DFT results

With PET-MAD-S 1.6+D3(BJ) (machine-learned potential), we obtain for the (110) surface of Bi1 Br1 Ca1 S2 in No. 12 (7.7 Å thick) an E_surf of 0.53 J m-2. With r²SCAN+rVV10, we obtain for a neutral S interstitial in MnS2 in Pm (24-atom cell) a D(E) averaged from about 0.4 eV below to about 0.4 eV above E_F of 0.167 states/eV per atom, a total magnetization of the cell of 0.001 Bohr magnetons and a max. atomic spin moment m_s of 3.005 Bohr magnetons.